- GaF3, slab cut parallel to the (10-10) plane, about 7 Å thick, with Br for the outermost F: HSE06 calculated band gap 5.14 eV
- Sn5O6 in P21/c, substitutional fluorine on the oxygen site (site 2 of 3), 1 in 24: DD-RSH-CAM (remark: doubtful: the run may have ended in a false, metastable or unconverged electronic or spin state) calculated widest gap near the Fermi level 1.103 eV, calculated gap between filled and empty levels 0.000 eV, net spin moment of the cell 0.500 μB, largest spin moment on one atom 0.039 μB